Calculated properties

With PBE, we obtain for InGa2B3N6 (No. 156) an average volume per atom of 9.4 Å3/atom.